- La₂NiIr₃Si₄ in P4̄m2: DFT-r2SCAN Bader partial charge averaged over La sites 1.60 e, Bader partial charge averaged over Ni sites -0.22 e, Bader partial charge averaged over Ir sites -1.88 e, Bader partial charge averaged over Si sites 0.67 e
- HfIr₄Zn₂Sn in P4/mmm: DFT-r2SCAN Bader partial charge averaged over Hf sites 1.87 e, Bader partial charge averaged over Ir sites -1.00 e, Bader partial charge averaged over Zn sites 0.56 e, Bader partial charge averaged over Sn sites 0.99 e
- Ba5Si2Bi in I4/mcm: DFT-r2SCAN Bader partial charge averaged over Ba sites 1.10 e, Bader partial charge averaged over Si sites -1.69 e, Bader partial charge averaged over Bi sites -1.92 e
- La₂Pd₃PtGa₂ in P3m1: DFT-r2SCAN Bader partial charge averaged over La sites 1.58 e, Bader partial charge averaged over Pd sites -0.81 e, Bader partial charge averaged over Pt sites -1.28 e, Bader partial charge averaged over Ga sites 0.27 e
- YAuIn in P6̄2m: DFT-r2SCAN Bader partial charge averaged over Y sites 1.74 e, Bader partial charge averaged over Au sites -1.70 e, Bader partial charge averaged over In sites -0.04 e
- Y₂NbIr₃ in P6₃/mmc: DFT-r2SCAN Bader partial charge averaged over Y sites 1.66 e, Bader partial charge averaged over Nb sites 1.05 e, Bader partial charge averaged over Ir sites -1.46 e
- Ag2Ga6Al in R3: DFT-r2SCAN Bader partial charge averaged over Ag sites -0.48 e, Bader partial charge averaged over Ga sites 0.01 e, Bader partial charge averaged over Al sites 0.88 e
- K₂AgYCl₆ in P2₁/c: r2SCAN+rVV10 Bader partial charge averaged over K sites 0.87 e, Bader partial charge averaged over Ag sites 0.65 e, Bader partial charge averaged over Y sites 2.16 e, Bader partial charge averaged over Cl sites -0.76 e
- Ba₂CaYCo₈O₁₄ in P1: r2SCAN+U Bader partial charge averaged over Ba sites 1.60 e, Bader partial charge averaged over Ca sites 1.61 e, Bader partial charge averaged over Y sites 2.25 e, Bader partial charge averaged over Co sites 1.39 e, Bader partial charge averaged over O sites -1.30 e
- Mn₂TaTe₆ in C2/m: r2SCAN+rVV10 Bader partial charge averaged over Mn sites 0.88 e, Bader partial charge averaged over Ta sites 1.42 e, Bader partial charge averaged over Te sites -0.53 e
- Sc₃Zr₄Al in Immm: DFT-r2SCAN Bader partial charge averaged over Sc sites 1.14 e, Bader partial charge averaged over Zr sites -0.43 e, Bader partial charge averaged over Al sites -1.72 e
- HfZr₃Sb₄ in R3: DFT-r2SCAN Bader partial charge averaged over Hf sites 1.23 e, Bader partial charge averaged over Zr sites 1.25 e, Bader partial charge averaged over Sb sites -1.24 e
- CrRh6Zn in P4/mmm: DFT-r2SCAN Bader partial charge averaged over Cr sites 1.05 e, Bader partial charge averaged over Rh sites -0.26 e, Bader partial charge averaged over Zn sites 0.52 e
- UHSeI in R3m: r2SCAN+rVV10 Bader partial charge averaged over U sites 1.92 e, Bader partial charge averaged over H sites -0.55 e, Bader partial charge averaged over Se sites -0.90 e, Bader partial charge averaged over I sites -0.47 e
- Ba2Ag4Ga3Al in P-4m2: DFT-r2SCAN Bader partial charge averaged over Ba sites 1.27 e, Bader partial charge averaged over Ag sites -0.76 e, Bader partial charge averaged over Ga sites -0.08 e, Bader partial charge averaged over Al sites 0.73 e
- La₅HgTe₄ in I4/m: r2SCAN+rVV10 Bader partial charge averaged over La sites 1.51 e, Bader partial charge averaged over Hg sites -1.81 e, Bader partial charge averaged over Te sites -1.44 e
- Co₂N in Pbcn: DFT-r2SCAN Bader partial charge averaged over Co sites 0.63 e, Bader partial charge averaged over N sites -1.26 e
- Tl₂CeInCl₆ in P2₁/c: r2SCAN+U Bader partial charge averaged over Tl sites 0.77 e, Bader partial charge averaged over Ce sites 2.09 e, Bader partial charge averaged over In sites 0.82 e, Bader partial charge averaged over Cl sites -0.74 e
- Ca₃Si₅ in Fdd2: DFT-r2SCAN Bader partial charge averaged over Ca sites 1.38 e, Bader partial charge averaged over Si sites -0.83 e
- VFe4Ni15 in P4/mmm: DFT-r2SCAN Bader partial charge averaged over V sites 1.16 e, Bader partial charge averaged over Fe sites 0.53 e, Bader partial charge averaged over Ni sites -0.22 e
- ZnRhF₆ in R3̄: DFT-r2SCAN Bader partial charge averaged over Zn sites 1.58 e, Bader partial charge averaged over Rh sites 2.05 e, Bader partial charge averaged over F sites -0.61 e
- Na₂CeCl₆ in R3̄: r2SCAN+rVV10 Bader partial charge averaged over Na sites 0.88 e, Bader partial charge averaged over Ce sites 2.21 e, Bader partial charge averaged over Cl sites -0.66 e
- Zr₆RhSn₂ in P6̄2m: DFT-r2SCAN Bader partial charge averaged over Zr sites 1.00 e, Bader partial charge averaged over Rh sites -2.46 e, Bader partial charge averaged over Sn sites -1.76 e
- LiCu₂F₅ in Cmcm: r2SCAN+U Bader partial charge averaged over Li sites 0.92 e, Bader partial charge averaged over Cu sites 1.45 e, Bader partial charge averaged over F sites -0.76 e